DFT results

Within TASK, an As dangling bond (backed by one As, one Ga and one In) with added H near the interface of Al2O3 on As-terminated In0.5Ga0.5As(001) (depth 0.9 Å in the In0.5Ga0.5As, upper As-terminated (001) face against Al2O3, interface 1) (remark: one site in one model; one charge is only metastable; a lower structure may be missing; the defect moves or rebonds away from this site; the same calculation in HSE06 missed its lab check) is found to have a 0/-1 trap level above the In0.5Ga0.5As valence band edge of 0.91 eV.